[r2SCAN+rVV10] α-cristobalite SiO2(101) with 4.9 single silanols per nm², band of the symmetric Mo-Cl stretch of Cl bonded to Mo (one mode per cell) at the reacting site after the step O-MoCl4* + N2H4 → O-MoCl3(NHNH2)* + HCl (earlier: MoCl5 binds at O-H and loses Cl as HCl), 1.6 nm² cell (remark: not checked against measurements; the product may have lower forms; less sure, as it couples to atoms that were held): surface-normal component of the infrared intensity per cell = 3.5 km/mol
[PBEsol on HSE06 geometries] alpha-Al₂O₃, complex formed by a F dopant on an O site and a Ga dopant on an Al site, charge 0, spin 1/2, about C1 symmetry, nucleus: O with 3 Al at 1.81 to 1.93 Å and 1 Ga at 2.25 Å, 2.25 Å from the atom with the most spin (remark: this charge is never the stable one): ¹⁷O isotropic hyperfine coupling constant = -73.9 MHz, ¹⁷O anisotropic HFCC A_aniso (A∥ = A_iso + 2A_aniso) = -9.26 MHz, e²qQ/h for ¹⁷O = 2.22 MHz, N↑ − N↓ in the atom's Voronoi cell = 0.067 electrons
[RPBE//rev-vdW-DF2] elementary step (CH₃)₃CNH₂* + * → CH₃C(CH₂)(CH₃)NH₂* + H* on Co(0001) (remark: not checked against measurements): energy of reaction with all species adsorbed separately = 0.54 eV
[binary-encounter-Bethe (BEB) theory on G0W0 levels//ωB97X-D3(BJ)] gaseous B(GeH3)Cl2, name: dichloro(germyl)borane (remark: not checked against measurements): total ionisation cross section σ_ion for 12 eV electrons = 0.195 Å², total ionisation cross section σ_ion for 15 eV electrons = 1.88 Å², total ionisation cross section σ_ion for 20 eV electrons = 5.28 Å², total ionisation cross section σ_ion for 30 eV electrons = 9.76 Å², total ionisation cross section σ_ion for 50 eV electrons = 12.9 Å², total ionisation cross section σ_ion for 70 eV electrons = 13.2 Å²
[HISS] interstitial O near SiO₂ on Si-strained Si₀.₅Ge₀.₅(001), z = 2.4 Å into a-SiO₂ (z = 0 at interface 1), nearest bonded atoms 2 Si at q = 0 and 2 Si at q = -2 (remark: one site in one model; shallow levels aren't counted; includes a wider rearrangement of the stack; its depth differs with its charge): charge state stable throughout the band gap of Si₀.₅Ge₀.₅ = -2 e
[HSE06 (relaxed in HSE06) + transition-state theory with r2SCAN prefactors] F interstitial in amorphous In-Ga-Zn-O (In:Ga:Zn = 1:3:6), site-averaged (remark: a learned potential made the glass; not checked against measurements; a lower hop is often missed; one hop doesn't show how mobile it is; leaves out hops that are too fast for the theory, which lowers the mean): log10(rate/s⁻¹) of the lowest-barrier F hop to a new site, q = -1, T = 100 °C = 1.3, log10(rate/s⁻¹) of the lowest-barrier F hop to a new site, q = -1, T = 250 °C = 4.7, log10(rate/s⁻¹) of the lowest-barrier F hop to a new site, q = -1, T = 400 °C = 6.5
[r2SCAN+rVV10] clean Ge(111)-2×2 with adatoms, reaction Si3H8(g) → Si2H5* + SiH3* (dissociative adsorption; Si2H5 goes to the Ge rest atom and SiH3 to the Ge adatom) at an adatom and the nearest rest atom (bare Ge and bare Ge), 1.66 nm² cell: newly formed Si-Ge bond length in the product (shorter of two) = 2.39 Å, larger of the two new silicon–germanium bond lengths in the product structure = 2.40 Å
[r2SCAN+rVV10] Ge4SeS3 in P-1, Br on Se's site, an ordered alloy: nearest-neighbor Br-Ge distance (charge state +1) = 2.65 Å, Br dopant offset from the lattice site at q = +1 = 0.07 Å, nearest-neighbor Br-Ge distance (charge state 0) = 2.65 Å, Br dopant offset from the lattice site at q = 0 = 0.05 Å
[HISS] model 3 of an O vacancy near the interface of SiO₂ on polar 4H-SiC faces, 0.6 Å into the amorphous SiO2 from interface 2, the C face, (000-1), of 4H-SiC against SiO2, total charge +1, reaction: among the atoms of Si-H-C, a step that breaks C-H and Si-H and forms C-Si and O-H (remark: one path at one site in one model; the reactants have a lower arrangement; the products have a lower arrangement; not checked against measurements): energy change of the reaction (products minus reactants) = -0.42 eV
[r2SCAN] InGaZnO₄ in a low-density amorphous state at 5.24 g/cm³, O atom (bonded to 1 Ga and 2 Zn; 3.42 Å from the defect) at interstitial H (charge -1; as a hydroxyl; nearest metals Zn at 2.6 Å, In at 2.7 Å, Ga at 3.4 Å, Ga at 3.5 Å and Zn at 3.6 Å) (remark: such values missed their lab check; a learned potential made the glass; metals trap two of the electrons, and in HSE06 such forms are almost never as stable as charge +1; includes a lasting rearrangement of the glass): ¹⁷O C_Q = 5.12 MHz, EFG asymmetry parameter η = 0.20
[DLPNO-CCSD(T)/CBS//B3LYP-D4 plus ωB97M-V/SMD solvation] aqueous-phase reaction H₂O₂ + Si(OH)₃(Si(SiH₃)₃) -> H₂O + Si(OH)₃(OSi(SiH₃)₃), 1 M undissociated species in pure water, implicit solvent only (remark: checked against only a few measurements): free energy of reaction ΔG_r (T = 25 °C) = -516.4 kJ mol⁻¹
[RPBE on r2SCAN+rVV10 geometries] ferroelectric Pca2_1 Hf₀.₅Zr₀.₅O₂(001) film sandwiched between Cu(111) electrodes under short-circuit conditions, 8 cation planes thick, ordered alloy, fcc Cu strained to fit the film, abrupt single-domain model, polarization counted from cubic fluorite, polarized from bottom to top, with one O moved from the film's outermost layer into the electrode at the bottom interface, one per 79 Å², neutral cell (remark: the same calculation in r2SCAN+rVV10 missed its lab check; the moved atom left the layer that it was put in; includes the electrode's rearranging): reaction energy for oxygen transfer from the film into the electrode = 0.35 eV